When the PtS2/Al2Te3 heterobilayer with polar α-In2Se3-type Al2Te3 ((toward PtS2) minus (away from PtS2) polarization, 2×2 on √3×√3 rotated by 30°, polar layer strained to fit) is calculated with rev-vdW-DF2 with spin-orbit coupling (remark: not checked against measurements; rough, as the gap is nearly or fully closed), the atom-averaged electrostatic potential shift, PtS2 minus polar layer is 1.085 V.